DFT results

Q: What does LC-ωPBE-D3(BJ)/SMD//B3LYP-D4 give for the aqueous cleavage of the Si-O bond of Si(OH)2-O in the ring Si(OH)2O(Si(OH)2O) (a cluster model of strained SiO2) by acid hydrolysis with H3O⁺ (1 M etchant, 3 more waters treated explicitly, associative channel) (remark: this method missed its lab check; the change with temperature is unreliable; the vibrations don't confirm a saddle; probably too high, as the hydronium must stay beside the bond)?
A: The log10 of the pseudo-first-order Eyring rate constant per bond in s⁻¹ at 80 °C and 1 mol/L etchant is 4.7 and the log10 of the pseudo-first-order Eyring rate constant per bond in s⁻¹ at 160 °C and 1 mol/L etchant is 4.4.

Task: estimate the ωB97M-V//r2SCAN+rVV10 result for the reaction O-Mg(C5H5)* + H2O + H2O → O-Mg(OH)* + CpH + H2O (co-reactant's ligand exchange; following O-H* + MgCp2 → O-Mg(C5H5)* + CpH; the grafted Mg is bonded to one O and one OH of the surface) on SiO2(101) surface (α-cristobalite) bearing 4.9 OH/nm² as single silanols (A = 1.63 nm² per surface cell) (remark: r2SCAN+rVV10 missed its lab check on barriers).
Answer: E_a from the adsorbed state 1.41 eV, E_TS − E(separated reactants) -0.48 eV, reverse barrier from the adsorbed products 1.10 eV and overall activation energy, largest rise from any state to a later one, with desorption included 1.82 eV

Task: estimate the HSE06 on r2SCAN geometries result for a Zn atom (bonded to 4 O; 3.60 Å from the defect) at an O vacancy holding one H (charge -1; as H on metal; the missing O was bonded to 2 Ga and 1 Zn; nearest metals Zn at 1.6 Å, Ga at 1.8 Å, Ga at 1.9 Å, Zn at 3.2 Å and In at 3.3 Å) in amorphous InGaZnO4 (remark: such values missed their lab check; a learned potential made the glass; it may ionize in a larger cell; metals trap two of the electrons, and in HSE06 such forms are almost never as stable as charge +1).
Answer: ⁶⁷Zn quadrupole coupling constant (C_Q) 26.8 MHz

Task: estimate the r2SCAN result for an O atom (bonded to 1 In and 2 Ga; 3.96 Å from the defect) at an O vacancy holding one H (charge +1; as H on metal; the missing O was bonded to 3 Ga; nearest metals Ga at 1.7 Å, Ga at 1.9 Å, Ga at 2.0 Å, Zn at 3.5 Å and Zn at 3.5 Å) in amorphous In-Ga-Zn oxide (In:Ga:Zn = 1:3:2) (remark: such values missed their lab check; a learned potential made the glass).
Answer: ¹⁷O quadrupole coupling constant (C_Q) 5.51 MHz and η_Q 0.18

Q: What does rev-vdW-DF2 give for SiF2 adsorbed on Co/Si-terminated CoSi(100) (remark: this method missed its lab check)?
A: The E_ad (negative = bound) is -2.13 eV and the formation energy (gas-phase references: HF, SiH4, H2) is -3.23 eV.

Task: estimate the binary-encounter-Bethe (BEB) theory on Hartree-Fock orbitals with an ωB97M-V threshold result for gaseous SO2Cl (name: chlorodioxosulfur) (remark: not checked against measurements).
Answer: total EI cross section (100 eV) 7.53 Å², total EI cross section (200 eV) 6.34 Å², total EI cross section (500 eV) 3.89 Å² and total EI cross section (1000 eV) 2.39 Å²

Task: estimate the HSE06 result for a nitrogen interstitial (N_i) in HfZrO4 (hafnium zirconium oxide) (P-1, #2) (ordered alloy, elemental reference states for all atomic chemical potentials) (remark: a lower state may be missing; not checked against measurements).
Answer: formation energy (E_F = E_g/2) 4.54 eV, thermodynamically stable charge state at E_F = E_VBM + E_g/2 -1 e, formation energy in the +3 charge state with the Fermi level at the valence band maximum -0.98 eV, formation energy in the +2 charge state with the Fermi level at the valence band maximum 0.10 eV, formation energy in the +1 charge state with the Fermi level at the valence band maximum 2.13 eV and formation energy in the -1 charge state with the Fermi level at the valence band maximum 7.26 eV

Task: estimate the r2SCAN ΔSCF on r2SCAN+rVV10 geometries result for a surface Ti atom (bonded to 5 N and H; 0.1 Å below the adsorbate-free surface's top heavy atom) beside intact adsorbed Ta(NMe2)5 on bare TiN(100) (coverage 0.86 per nm²) (remark: its lab check passed, but had no case like this; its calibration, in a metal, may not carry over).
Answer: binding energy of the Ti 2p3/2 photoemission line (zero at the Fermi level, calibrated using one measured line) 454.74 eV

Task: estimate the ωB97M-V//ωB97X-D3(BJ) result for gaseous SiFClI (name: chlorofluoroiodosilyl radical).
Answer: contribution of iodine 5p atomic orbitals to the molecular orbital holding the excess electron in the relaxed anion 29 %, contribution of silicon 3s atomic orbitals to the molecular orbital holding the excess electron in the relaxed anion 28 %, contribution of silicon 3p atomic orbitals to the molecular orbital holding the excess electron in the relaxed anion 26 %, contribution of chlorine 3p atomic orbitals to the molecular orbital holding the excess electron in the relaxed anion 10 %, contribution of fluorine 2p atomic orbitals to the molecular orbital holding the excess electron in the relaxed anion 4 % and rms radius of the anion orbital holding the extra electron after geometry relaxation 2.2 angstrom

Q: What does RPBE give for the asymmetric 54.0° grain boundary (-2 -11 8)/(-4 -1 2) (Σ63) in fcc Cu (remark: not checked against measurements)?
A: The GB energy is 0.79 J/m².

Task: estimate the r2SCAN-D4//ωB97X-D3(BJ) result for the dipolar dissociation (DD) channel e⁻ + BH2I → H⁻ + [BHI]⁺ + e⁻ (gas phase) (remark: not checked against measurements).
Answer: thermochemical threshold E_th(0 K) 10.99 eV

Q: What does LAK on r2SCAN geometries give for an In atom (neighbours O at 2.16, 2.17, 2.20, 2.20, 2.21 and 2.35 Å; nearest metal Ga at 3.01 Å; 4.17 Å from the defect) at an O vacancy (charge +1; the missing O was bonded to 1 In and 3 Zn; nearest metals Zn at 1.7 Å, Zn at 1.9 Å, In at 2.1 Å, Zn at 2.5 Å and Ga at 3.6 Å) in amorphous In-Ga-Zn oxide (In:Ga:Zn = 1:1:4) (remark: not checked against measurements; a learned potential made the glass; it may ionize in a larger cell; the isotropic part lacks core polarization; this form is never the stable one in HSE06)?
A: The isotropic hyperfine interaction with the indium-115 nucleus is 18.1 MHz, the principal hyperfine parameter A_ii of ¹¹⁵In (smallest in magnitude) is 17.8 MHz, the ¹¹⁵In A-tensor principal value (middle by absolute value) is 17.9 MHz and the strongest principal hyperfine coupling to the indium-115 nucleus is 18.5 MHz.

Task: estimate the r2SCAN+rVV10 result for an unsupported 12-cation-layer slab model of the (10-10) surface of α-Al2O3 (corundum, R-3c) (orientation given for a 4.8 × 4.8 × 13.0 Å bulk cell, each surface carrying 6 adsorbed H2O per 62 Å²) (remark: not checked against measurements).
Answer: mean surface M–(μ_3-O) bond distance 1.85 angstrom, average q_Bader of surface O bound to 3 cations -1.64 e, mean d(M–OH) for surface OH bonded to 1 cation 1.87 angstrom, mean Bader charge q_B of surface OH ligands bound to 1 metal centre -0.77 e, average bond length of surface OH bridging 2 metal atoms 1.89 angstrom and Bader group charge averaged over surface OH species with 2-fold cation coordination -0.85 e

Task: estimate the HSE06 on r2SCAN+rVV10 geometries result for a substrate-free ZrO2 film 7 cation layers thick, cut parallel to the (-101) plane of the monoclinic P21/c crystal (pristine surface) (remark: not checked against measurements; the k-mesh can miss a band edge).
Answer: electron affinity (EA) based on the bulk conduction band edge, averaged over the top and bottom surfaces 2.12 eV

Q: What does r2SCAN give for wurtzite AlN with Mg on 33.3% of the cation sites and V on 16.7% of the cation sites (stress-free, one quasi-random Al24Mg16V8N48 cell) (remark: not checked against measurements)?
A: The a-axis lattice parameter is 3.216 angstrom and the c-axis lattice constant is 5.030 angstrom.

Task: estimate the PBEsol ΔSCF on r2SCAN+rVV10 geometries result for a C atom (in CH3; bonded to 3 H, and to Zn of the surface) of reacted GaMe3 (split into C2H6Ga (on O) and CH3 (on Zn)) on hydroxylated (0001) slab of wurtzite ZnO (bridging OH: 5.6 nm⁻²) (surface coverage 0.92 nm⁻²) (remark: its lab check passed, but had no case like this; the slab has an unscreened polarization field; the slab's own field lowers the top's lines by roughly 0.2 eV against the substrate's; other products may be lower).
Answer: BE(C 1s) relative to E_vac of the surface prior to adsorption (single-line experimental calibration) 286.67 eV

Task: estimate the r2SCAN result for a germanium dopant on a nickel site (Ge_Ni) in Ni2Si (nickel silicide) (Pnma, #62) (Ni (4c), 1NN: Si, 2.29 Å).
Answer: relaxation volume in a 192-site supercell 6.7 Å^3, minimum interatomic distance between the defect atom and Ni 2.49 angstrom, off-center displacement of the Ge defect atom 0.09 angstrom and net atomic charge of the Ge defect atom from Bader analysis -0.05 e

Task: estimate the PBE0-D3(BJ)//ωB97X-D3(BJ) result for the gas-phase dissociative ionization e⁻ + FeF2 → FeF⁺ + F + 2 e⁻ (remark: not checked against measurements).
Answer: thermochemical threshold E_th(0 K) 13.84 eV

Q: What does ωB97M-V without VV10//ωB97X-D3(BJ) give for gaseous PhCF3 (name: trifluoromethylbenzene)?
A: The total dipole moment is 2.86 D and the orientationally averaged static electronic polarizability is 12.4 Å^3.

Q: What does ωB97M-V//ωB97X-D3(BJ) give for gaseous GeCl3(OH) (name: trichloro(hydroxy)germane)?
A: The weight of Cl-centered 3p orbitals in the vertical-ionization hole orbital is 99 % and the √⟨r²⟩ of the orbital emptied upon vertical ionization is 2.2 angstrom.

Q: What does r2SCAN+rVV10//rev-vdW-DF2 give for the reaction Ni(Me-amd)* → Ni* + Me-amd* on Al/Ni-terminated NiAl(110) precovered with 4.3 CN per nm² (0.94 nm² cell, Me-amd: N,N'-dimethylacetamidinate) (remark: the same calculation in rev-vdW-DF2 missed its lab check on clean surfaces' barriers; the saddle has no imaginary mode on a rigid slab; the layer rearranges into a higher form than its reference, and a lower one may exist; the search may have missed a lower arrangement of the layer)?
A: The transition-state energy relative to that on the clean surface, both referenced to the gas phase is -0.63 eV.

Task: estimate the PBEsol result for Rh (Fm-3m) (in shear on (001) along [100], other stresses relaxed).
Answer: shear component of the Cauchy stress at an imposed shear strain of 15.8% 20.8 GPa and shear component of the Cauchy stress at an imposed shear strain of 17.5% 19.6 GPa

Task: estimate the RPBE//r2SCAN+rVV10 result for the reaction Y* + 3 F* + 2 HNMe2(g) → Y vacancy + YF(NMe2)2(g) + 2 HF(g) at a top Y atom (originally bonded to 8 F) on YF3(010) surface (surface area of 1.66 nm² per cell) (remark: r2SCAN+rVV10 missed its lab check on which materials etch).
Answer: overall reaction energy, normalised to the number of atoms removed 6.42 eV

Task: estimate the RPBE on rescaled r2SCAN geometries result for the Ti_Ir–O_Ir pair (with O off-center) in Ir (Fm-3m, #225) (cell with 108 lattice sites, actual separation 4.29 Å, nominal site separation 4.72 Å, 1 bridging host atom, O 3-fold coordinated to Ir) (remark: the same calculation in r2SCAN missed its lab check on indium's pairs in Cu and Ag; may include binding to the vacancy beside O; the interaction reaches far, so further shells and periodic images may matter).
Answer: binding energy of the complex (positive if association is favoured) 0.043 eV

Task: estimate the PBEsol on r2SCAN+rVV10 geometries result for a substrate-free HfO2 film 8 cation layers thick, cut parallel to the (110) plane of the monoclinic P21/c crystal (H2O uptake: 5 per 38 Å² per face) (remark: the same calculation in r2SCAN+rVV10 missed its lab check).
Answer: E_surf (mean of both faces, relative to the crystal and free H2O at 0 K) -0.94 J/m² and adsorption energy per H2O relative to the bare film (negative if favorable) -1.169 eV

Task: estimate the r2SCAN + T-matrix and Boltzmann transport result for an indium dopant on a silicon site (In_Si) in 4H-SiC (P63mc, #186) (polytype 4H, site Si_h, q = -1, N_def = 1E20 cm^-3, T = 300 K, BTE-RTA, carrier scattering excluded) (remark: this method missed its lab check on dopants that give free carriers; the defect's scattering is probably a little low).
Answer: frequency at which the cumulative κ_L reaches 50% of its total 2.6 THz and phonon MFP at 50% thermal conductivity accumulation 910 nm

Q: What does r2SCAN+rVV10 give for Yb-substituted polar orthorhombic ZrO2 with Yb on 6.25% of cation sites and 1.56% of the O sites vacant to compensate it (no applied stress, one quasirandom Zr30Yb2O63 supercell, single-domain homogeneous reversal by way of the T phase (P4_2/nmc)) (remark: 4f levels left out)?
A: The V_TS per cation is 34.14 Å^3 and the calculated energy gap (at the transition state) is 4.13 eV.

Task: estimate the r2SCAN ΔSCF on r2SCAN+rVV10 geometries result for a C atom (bonded to H and 2 C, and to Mo of the surface; C-C 1.44 to 1.46 Å, C-surface Mo 2.46 Å) of intact adsorbed PhSH on bare (110)-oriented molybdenum surface (surface coverage 0.89 nm⁻²) (remark: its lab check passed, but had no case like this; at best metastable, as a reacted form is lower).
Answer: binding energy of the C 1s photoemission line (zero at the Fermi level, calibrated using one measured line) 284.86 eV

Q: What does HSE06 on r2SCAN+rVV10 geometries give for Ba-substituted polar orthorhombic HfO2 with Ba on 3.12% of cation sites and 1.56% of the O sites vacant to compensate it (epitaxial constraint: polar phase (111), biaxial strain 0%, orientation of lowest energy for this phase, 1 SQS, Hf31BaO63) (remark: not checked against measurements)?
A: The energy relative to the polar orthorhombic Pca2_1 film is 0.0 meV per formula unit.

Task: estimate the rev-vdW-DF2 result for the SiCl3N(CH3)2–TiSi2(131) adsorption system (Strukturbericht C54 substrate, Si/Ti termination, Miller indices in the a < b < c setting).
Answer: shortest N-Ti distance (adsorbate N, surface Ti) 2.42 angstrom, C-N bond length of the adsorbed species 1.50 angstrom, N-Si bond length of the adsorbed species 1.78 angstrom and longest Si-Cl bond length in the adsorbate 2.06 angstrom

Q: What does optB88-vdW//rev-vdW-DF2 give for splitting of chemisorbed CH3C(CH)O into adsorbed CH3CCH and an oxygen adatom on Si-terminated CoSi2(111) (remark: the same calculation in rev-vdW-DF2 missed its lab check)?
A: The activation energy from the adsorbed reactant is 1.30 eV.

Q: What does scalar-relativistic r2SCAN give for a pair of neutral Pd atoms in vacuum (lowest electronic state found, classical scattering by the repulsive part of the potential, Pd striking Pd at rest, by laboratory energy) (remark: not checked against measurements)?
A: The nuclear stopping cross section at 200 eV is 490 eV Å², the nuclear stopping cross section at 600 eV is 952 eV Å², the nuclear stopping cross section at 2000 eV is 1830 eV Å² and the nuclear stopping cross section at 6000 eV is 3050 eV Å².